Computed values

Crystal; Symmetry; System; Functional; Remark; Result
amorphous Ga-Zn-O with Ga:Zn = 1:5; -; "O atom (neighbours Ga at 1.90 Å (which has 4 O), Ga at 2.02 Å (5 O), Zn at 2.06 Å (4 O), Zn at 2.12 Å (4 O); 3.36 Å from the defect) at an O vacancy (charge +2; the missing O was bonded to 1 Ga and 2 Zn; nearest metals Zn at 1.8 Å, Zn at 1.8 Å, Ga at 2.9 Å, Zn at 3.1 Å and Zn at 3.5 Å)"; HSE06 on r2SCAN geometries; "such values missed their lab check; a learned potential made the glass"; "¹⁷O quadrupolar coupling constant C_Q 3.30 MHz; quadrupole asymmetry parameter η 0.50"
clean Mo(110); -; Ru atom (bonded to 6 C, and to 4 Mo of the surface) of intact adsorbed Ru(EtCp)2, at a coverage of 0.89/nm²; RPBE ΔSCF on r2SCAN+rVV10 geometries; "not checked against measurements; partly dissociated, with a bond stretched by over 18%; less sure for a transition metal in a compound"; core-level Ru 3d5/2 binding-energy shift (relative to Ru bonded to 10 C in gaseous Ru(EtCp)2, after adding the adsorbate-free surface's work function) -1.03 eV
SiGe (F-43m) with V on 1.56% of the Ge sites (3.7×10²⁰ cm⁻³); -; ordered alloy, periodic array of neutral dopants, at the undoped r2SCAN lattice, no spin-orbit coupling; LAK on r2SCAN geometries; not checked against measurements; "Fermi-surface band velocity as a fraction of the undoped band's, corrected for folding by the dopant superlattice 0.80; Bloch spectral weight of the unfolded band at the Fermi level E_F 82 %; proportion of the band's wavefunction weight on V sites at E = E_F 12 %; replaced-atom character of the undoped band at the Fermi surface 0.9 %"
bare rutile GeO₂ (110) slab; -; recoil ejection of Ge from the surface, Ge recoil perpendicular to and away from the surface, site 1.48 Å below the outermost atom, 5 Ge–O surface bonds, cell area 1.07 nm², 0 K; HSE06 on r2SCAN geometries; not checked against measurements; single-point removal energy of neutral Ge with no geometry optimization 15.85 eV
aluminum nitride; -; N vacancy complexed with a Sc substitutional on Al (VN–ScAl), charge +2, spin 1/2, about Cs symmetry, nucleus: N with 4 Al at 1.84 to 1.93 Å, 3.55 Å from the atom with the most spin, mean of 2 alike; HSE06; -; "a_iso(¹⁴N) 5.41 MHz; ¹⁴N anisotropic hyperfine constant b (A∥ = a + 2b) 1.09 MHz; quadrupolar coupling constant C_Q for nitrogen-14 0.62 MHz; η 0.52; integrated spin magnetization in the atom's Voronoi volume 0.022 electrons; l = 0 projected spin population in the atom's PAW sphere 0.002 electrons"
oxidative attack of the ClO⁻ ion in water on the Si–Si bond of SiHF-Si at a (100)-type edge of the hydrogen-terminated Si10 cage model of silicon; -; 3 extra explicit H2O, [etchant] = 1 M, multistep oxidation pathway; LC-ωPBE-D3(BJ)/SMD//B3LYP-D4; "this method missed its lab check; only the oxidant's O transfer was searched, and its Cl transfer may be much faster"; "Gibbs free energy barrier at 25 °C (largest rise from the reactants or any preceding minimum) 48.4 kJ/mol; log10 of the Eyring rate constant per bond (s⁻¹) at 25 °C and 1 M etchant 4.3"
h-boron nitride; P6₃/mmc; C substitutional on N complexed with a Be substitutional on B (CN–BeB), at the measured lattice, charge +1, spin 1/2, about Cs symmetry, nucleus: N with 3 B at 1.44 to 1.45 Å, 2.49 Å from the atom with the most spin, mean of 2 alike; r2SCAN on HSE06 geometries; in a test radical the isotropic part was over 25% off the all-electron value; "a_iso(¹⁴N) 5.10 MHz; ¹⁴N anisotropic hyperfine constant b (A∥ = a + 2b) 2.32 MHz"
glassy InGaZnO₄; -; O atom (of those within 4 Å) whose 1s level changes most at an O vacancy (charge +2); LAK ΔSCF on r2SCAN geometries; "not checked against measurements; a learned potential made the glass; without the cell's charged background, about 0.2 eV higher per unit of positive charge; some sites include a lasting rearrangement of the glass"; "avg. ΔBE(O 1s) (3 sites bonded to 3 In, vs. mean O BE of the defect-free film) 0.12 eV; O 1s XPS binding energy shift from the oxygen average of the defect-free film, mean of the 7 sites coordinated to 1 In and 2 Ga 0.52 eV; average O 1s binding energy shift of the 8 O atoms coordinated by 1 In, 1 Ga and 1 Zn, with respect to the O average in the defect-free film 0.28 eV; average O 1s binding energy shift of the 11 O atoms coordinated by 1 In, 1 Ga and 2 Zn, with respect to the O average in the defect-free film 0.62 eV"